Calculated properties

transition-state theory on RPBE with r²SCAN+rVV10's prefactor gives a single Ti adatom at a triangular-microfacet step edge (B step) on the (111) face of Ir (remark: the same calculation in r2SCAN+rVV10 missed its lab check on barriers) a per-path rate constant for interlayer hopping down the step at 25 °C of 200 s⁻¹, a per-path rate constant for interlayer hopping down the step at 100 °C of 23000 s⁻¹, a per-path rate constant for interlayer hopping down the step at 250 °C of 4.9e+06 s⁻¹ and a per-path rate constant for interlayer hopping down the step at 400 °C of 9.7e+07 s⁻¹.

HSE06-D3(BJ)//r²SCAN+rVV10 gives the reaction Sn* + 4 F* + pyridine(g) → Sn vacancy + SnF4(py)(g) (py = pyridine) at a top Sn atom (originally bonded to 5 O and 1 F) on rutile SnO2(110) fluorinated to a coverage of 9.3 F atoms/nm² (in-plane supercell area: 1.29 nm2) (remark: not checked against measurements; sensitive to the slab's thickness) an overall energy of reaction per atom etched of 4.41 eV.

r²SCAN ΔSCF on r²SCAN+rVV10 geometries predicts that an F atom (bonded to 2 Zn of the surface) of reacted HF (split into F (on Zn) and H (on O)) on bare wurtzite ZnO(10-10) (coverage 0.75 per nm²) (remark: its lab check passed, but had no case like this; other products may be lower) has an EB(F 1s) (adsorbate-free surface E_vac = 0, calibrated to one experimental line) of 688.88 eV.

PBEsol on r²SCAN geometries gives a substitutional Sc impurity at the Al site in Mo3Al (Pm-3n, #223) (element-rich limits at μi = μi(pure element) or where a vacancy formation energy reaches zero, other compounds neglected) (remark: not checked against measurements) a heat of solution of bulk scandium at the Mo-rich limit of 0.76 eV and a heat of solution of bulk scandium at the Al-rich limit of 1.71 eV.

HSE06 on r²SCAN geometries predicts that AlP (F-43m) with S replacing 1.56% of the P atoms (3.8×10²⁰ cm⁻³) (periodic dopants in the neutral charge state, lattice vectors of the r2SCAN-relaxed undoped host, spin-orbit effects omitted) (remark: this method missed its lab check) has a calculated band gap change of the undoped host at the same electron concentration in a jellium background of -0.024 eV, an electron optical effective mass (undoped host, same electron concentration, jellium background) of 0.371 m_0 and a bare plasma frequency ωp of the dopant-free host with equally many electrons in jellium of 1.19 eV.

r²SCAN+rVV10 predicts that the reaction Mg-O + NH3 → Mg-NH2 + H-O of one molecule with one Mg-O bond in amorphous MgSiO3 (at one 1.96 Å bond picked as typical, with the attacked Mg bonded to 4 O, and the leaving O to 1 Si and 3 Mg at angles of 90°, 95° and 156° to the bond, with the molecule beside it, before it reacts) (remark: a learned potential made the glass; other bonds change too) has a net charge on the attacked Mg by Bader partitioning of 1.70 e, a partial charge (Bader) on the leaving O of -1.60 e, a net Bader charge on the reacting molecule's N of -1.46 e and a Bader charge of the transferred hydrogen of 0.47 e.

RPBE//rev-vdW-DF2 predicts that the reaction Ru(acac)2(CO)2* → Ru(acac)(CO)2* + acac* on Ru(0001) precovered with 12.6 Si per nm² (1.59 nm² cell, acac: acetylacetonate) (remark: the surface itself rearranges; an adsorbed state may be short-lived; the layer has a lower arrangement that the search missed; the search may have missed a lower arrangement of the layer; the path may rise further; only an estimate, as no saddle converged; the reactant is unbound in this method, so this means little) has an intrinsic activation energy of the surface step, from the adsorbed reactant of 1.76 eV.

r²SCAN+rVV10 predicts that a cluster of 2 Pd atoms on a 4H-SiC(0001) surface whose top-layer Si atoms are each terminated by a single H (lowest-energy isomer located, incl. any surface reaction) (remark: this method missed its lab check; it reacts with the surface, and a lower structure may well be missing) has a binding energy per atom relative to isolated adatoms (positive = bound) of 0.52 eV and a binding energy per atom relative to free atoms (positive = bound) of 3.24 eV.